[r2SCAN meta-GGA] Cu₃Al [Pmmn, No. 59], with lattice parameters ordered a < b (remark: not checked against measurements): energy of formation of a Schottky defect per formula unit in the dilute limit = 4.50 eV, antisite defect pair formation energy in the dilute limit, without binding energy = 0.73 eV, formation energy of an Cu Frenkel pair (isolated vacancy and interstitial) = 4.24 eV, formation energy of an Al Frenkel pair (isolated vacancy and interstitial) = 5.36 eV
[r2SCAN meta-GGA] zirconium monosilicide (ZrSi) [Cmcm, No. 63] (remark: not checked against measurements): energy of formation of a Schottky defect per formula unit in the dilute limit = 4.55 eV, antisite defect pair formation energy in the dilute limit, without binding energy = 8.48 eV, formation energy of an Zr Frenkel pair (isolated vacancy and interstitial) = 11.46 eV, formation energy of an Si Frenkel pair (isolated vacancy and interstitial) = 6.95 eV
[r2SCAN meta-GGA] palladium silicide (Pd₂Si) [P6̄2m, No. 189] (remark: not checked against measurements; the crystal distorts easily, so it may depend on the cell): energy of formation of a Schottky defect per formula unit in the dilute limit = 3.27 eV, antisite defect pair formation energy in the dilute limit, without binding energy = 3.55 eV, formation energy of an Pd Frenkel pair (isolated vacancy and interstitial) = 1.67 eV
[r2SCAN meta-GGA] titanium disilicide (TiSi₂) [Fddd, No. 70], a < b < c (remark: not checked against measurements): energy of formation of a Schottky defect per formula unit in the dilute limit = 7.53 eV, antisite defect pair formation energy in the dilute limit, without binding energy = 5.56 eV, formation energy of an Ti Frenkel pair (isolated vacancy and interstitial) = 6.41 eV, formation energy of an Si Frenkel pair (isolated vacancy and interstitial) = 4.80 eV
[DFT (PBEsol)] Al2Ti [Cmmm], with the a axis shorter than b (remark: not checked against measurements): energy of formation of a Schottky defect per formula unit in the dilute limit = 4.96 eV, antisite defect pair formation energy in the dilute limit, without binding energy = 2.23 eV, formation energy of an Al Frenkel pair (isolated vacancy and interstitial) = 5.68 eV, formation energy of an Ti Frenkel pair (isolated vacancy and interstitial) = 5.65 eV
[r2SCAN meta-GGA] niobium trialuminide (Al₃Nb) [I4/mmm, No. 139], Al3Ti-type structure (remark: not checked against measurements): energy of formation of a Schottky defect per formula unit in the dilute limit = 8.11 eV, antisite defect pair formation energy in the dilute limit, without binding energy = 4.76 eV, formation energy of an Al Frenkel pair (isolated vacancy and interstitial) = 5.84 eV, formation energy of an Nb Frenkel pair (isolated vacancy and interstitial) = 9.18 eV
[RPBE] CuAl [C2/m], cell with β = 125° (remark: not checked against measurements): energy of formation of a Schottky defect per formula unit in the dilute limit = 1.14 eV, antisite defect pair formation energy in the dilute limit, without binding energy = 0.78 eV, formation energy of an Cu Frenkel pair (isolated vacancy and interstitial) = 0.80 eV, formation energy of an Al Frenkel pair (isolated vacancy and interstitial) = 2.16 eV
[r2SCAN meta-GGA] tantalum disilicide (TaSi₂) [P6₂22, No. 180] (remark: not checked against measurements): energy of formation of a Schottky defect per formula unit in the dilute limit = 6.00 eV, antisite defect pair formation energy in the dilute limit, without binding energy = 6.79 eV, formation energy of an Ta Frenkel pair (isolated vacancy and interstitial) = 8.93 eV, formation energy of an Si Frenkel pair (isolated vacancy and interstitial) = 6.09 eV